Computed values

crystal	case	method	remark	result
an O vacancy in amorphous InGaZnO4 (cooled at 3 K/ps)	mean over sites, Fermi level at the conduction band minimum, against ½O2	r²SCAN	a learned potential made the glass; not checked against measurements; some of its traps are shallow in r2SCAN, and may ionise in a larger cell	E_f (q = 0) 3.68 eV
Ir(111) with adsorbed Ir(CH₂CHCH₂)	-	RPBE//rev-vdW-DF2	the same calculation in rev-vdW-DF2 missed its lab check	formation energy, ΔE_form, using solid Ir, CH₄ gas and H₂ gas as references 3.53 eV
RhCp(CO) adsorbed on Rh(211)	-	r2SCAN+rVV10//rev-vdW-DF2	the same calculation in rev-vdW-DF2 missed its lab check; some starts fell apart, so it may be short-lived; the slab's lower magnetic state isn't used	energy of formation from Rh(s), CH₄(g), H₂O(g) and H₂(g) 5.03 eV
Ru(101̄5) with adsorbed CH₂CHC(C)O	-	r2SCAN+rVV10//rev-vdW-DF2	the same calculation in rev-vdW-DF2 missed its lab check	formation energy relative to CH₄(g), H₂O(g) and H₂(g) 3.15 eV